Calculated properties

Ca4CSeI2 (#12) was studied in MACE-MPA-0 (machine-learned potential), where its ΔHf equals -1.2 eV atom⁻¹.